Crystal; System; Functional; Result
CaF2-type cobalt disilicide; substitutional W on the Si site (W_Si), 1 out of 16; DFT-HSE06; D(E) averaged from about 0.4 eV below to about 0.4 eV above EF 0.269 states/eV per atom
nevskite (bismuth monoselenide); substitutional Si on the Bi site (Si_Bi) (site 2 of 3), with 5.56% silicon; r2SCAN+rVV10; "unit-cell edge length a 4.166 Å; lattice parameter c 23.63 Å; average nearest-neighbor distance at the 6-coordinate dopant site 2.834 Å; change in average atomic volume -1.552 %"